Simulation summary

Crystal	Symmetry	Case	Method	Remark	Result
(210) orthorhombic RbH₂PO₂ surface	#62	terminated by H over O, from the bulk band edges	HSE	-	VBM depth below vacuum 7.08 eV
rhombohedral Sc₆TeO₁₂	#148	substitutional C impurity at the O site (C_O), site 18f at 0.03 0.19 0.88	r²SCAN with HSE06 band edges	-	ε(4+/3+) − E_v 2.06 eV; E_c − ε(4+/3+) 3.35 eV; ε(3+/2+) − E_v 2.08 eV; E_c − ε(3+/2+) 3.33 eV; ε(2+/1+) − E_v 2.61 eV; E_c − ε(2+/1+) 2.80 eV
β-Si₃N₄	-	vacancy-Mg pair (Vac_N–Mg_Si)	HSE	-	binding energy of the complex (energy released on pairing) for Mg_Si× + Vac_N• → (Mg_Si–Vac_N)• 3.78 eV; binding energy of the complex (energy released on pairing) for Mg_Si′′ + Vac_N• → (Mg_Si–Vac_N)′ 3.11 eV; binding energy of the complex (energy released on pairing) for Mg_Si′′ + Vac_N× → (Mg_Si–Vac_N)′′ 1.61 eV; binding energy of the complex (energy released on pairing) for Mg_Si′′ + Vac_N′ → (Mg_Si–Vac_N)′′′ -0.28 eV
(101) tetragonal HoTi₂Ga₄ surface	#139	terminated by 2 Ga over Ti	r²SCAN	-	shift of the outer Ga atoms toward the vacuum, relative to the slab midplane -0.10 Å
tetragonal ZnCN₂	#122	N self-interstitial (Nᵢ), in equilibrium with the phases into which the crystal would decompose	r²SCAN with HSE06 band edges	-	formation energy (E_F = E_g/2) 3.68 eV
orthorhombic La₃CuO₂S₃	#62	Cu on the La site (Cu_La), site 4c at 0.37 0.25 0.1	r²SCAN with HSE06 band edges	further charges may be stable	number of unpaired electrons in the -1 charge state 1; number of unpaired electrons in the -2 charge state 0.00
triclinic Ba₁₀Bi₇Sb₃O₃₀	#2	Sb vacancy defect (Vac_Sb), site 2i at 0.2 0.9 0.7, in the growth that favours it most	r²SCAN with HSE06 band edges	further charges may be stable	formation energy (E_F = E_g/2) 3.49 eV
α-La₂W₂O₉	-	O self-interstitial (Oᵢ), in the growth that favours it most	r²SCAN with HSE06 band edges	-	E_form at the VBM (q = -2) 6.57 eV